Simulation summary

[r2SCAN+rVV10] clean C54 TiSi₂(001) surface, surface Ti atom (bonded to 8 Si, and to C of the adsorbate; 0.1 Å below the adsorbate-free surface's top heavy atom; one of 2 alike) beside intact adsorbed CF, adsorbate coverage of 0.64 per nm² (remark: the thin slab distorts; the surface is metastable, as it has a lower form; at best metastable, as a reacted form is lower): d_min(Ti–Si) = 2.47 Å, max. Ti-Si bond distance = 2.83 Å, interatomic distance of the Ti-C bond (substrate to adsorbate) = 2.45 Å